Calculated properties

[r²SCAN] CaPd4P2 (space group P4_2/mnm), La(Ca), sublattice concentration 1/4: N(E) within ~0.4 eV of EF = 0.513 states/eV per atom
[PET-OMAD-S (machine-learned potential)] PdAu3Ag5Sn3 (space group P3m1), Cu(Pd), sublattice concentration 1/4: ΔE_sub = 0.72 eV
[PBEsol] AgAuTa2S6 (space group C2/m): ΔH_mix relative to AgTaS3 (Cmcm) and AuTaS3 (Cmcm) = -3.114 meV per atom
[MACE-MPA-0 (machine-learned potential)] AgSbS2 (space group P4mm), (100) surface, thickness t = 5.5 Å: E_surf = 0.08 J m⁻²
[MACE-MPA-0 (machine-learned potential)] Fe5Si3 (space group Im-3m): formation enthalpy = -0.39 eV per atom; vs experiment: Fe5Si3 (P63/mcm): formation enthalpy = -244.8 kJ/mol
[r2SCAN+SOC] La2AuZn4Al3 (space group P-4m2), Sn(Al) (5-fold site), sublattice concentration 1/12: N(E) within ~0.4 eV of EF = 0.421 states/eV per atom
[r2SCAN+SOC] delta′-NbN (space group P63/mmc), Al substituting for Nb, 1 in 18: ΔE_sub = 2.08 eV
[optB86b-vdW] Ta4Nb4AsP7 (space group Cm): N(E) within ~0.4 eV of EF = 0.217 states/eV per atom
[HSE06] Ca4Sn2N (space group I4_1/amd): N(E) within ~0.4 eV of EF = 0.398 states/eV per atom
[LDA] CuSO4 (space group P-42c): N(E) within ~0.4 eV of EF = 0.546 states/eV per atom, spin polarization P close to the Fermi level = -42.85 %, max. atomic spin moment ms = 0.579 Bohr magnetons; vs experiment: CuSO4 (Pnma): ordered moment = 0.83 μB (for Cu, 4.2 K)
[OFR2] Ca3LaAl8 (space group R3m): N(E) within ~0.4 eV of EF = 0.517 states/eV per atom
[PBEsol] SrPdF6 (space group R-3): unit cell dimension a = 5.398 Å, c-axis lattice parameter = 14.99 Å
[PET-OMat-S (machine-learned potential)] Co3Pt3Ni2 (space group Immm), (100) surface, thickness t = 5.4 Å: E_surf = 2.25 J m⁻²
[PET-OMat-S (machine-learned potential)] MgTmSn (space group I4/mmm): average volume per atom = 25.0 A^3/atom
[HSE06] Sr6ZrO8 (space group Fm-3m), S(O) (6-fold site), x_S = 12.5%: unit cell dimension a = 10.44 Å, mean distance between the dopant and its 6 nearest neighbours = 2.726 Å, relative change in mean atomic volume = 8.855 %
[TASK] Bi2Sb2S3Te3, neutral Bi-on-Te antisite (next to 2 Bi and 1 Sb) in a sheet, 20-atom cell (remark: doubtful): work function Φ = 5.11 eV